[GGA-PBEsol] ScW2Al4 (I4/mmm): formation energy per atom = -0.26 eV per atom